According to r²SCAN-L, α-Sr$_2$CrO$_4$ (parallel magnetic moments) has a net spin moment of 0.29 μB/atom.
According to LDA, MnIrO$_4$ [C2/m, no. 12] has a net spin moment of 0.39 μB/atom.
At the r²SCAN level, Pd$_3$RhNi [Cm, no. 8] shows a net spin moment of 0.67 μB/atom.
According to AM05, NbMoRuCo [F-43m, no. 216] (under uniaxial strain of +2.4% in the [111] direction) has a net spin moment of 0.09 μB/atom.
According to WC, BaCrS2 [P4/nmm] (+1.5% biaxial strain in the (001) plane) has a net spin moment of 0.99 μB/atom.
At the PBEsol+U+SOC level, fergusonite GdNbO$_4$ ((001) plane strained biaxially by +3%, remaining dimensions unchanged) shows a net spin moment of 1.16 μB/atom.
According to r²SCAN+D3(BJ), C4H12Br4FeAs [F-43m] (at 2 GPa) has a net spin moment of 0.23 μB/atom.
At the r²SCAN level, tetragonal ZnV$_2$O$_4$ (biaxially strained by +3% in the (001) plane) shows a net spin moment of 0.00 μB/atom.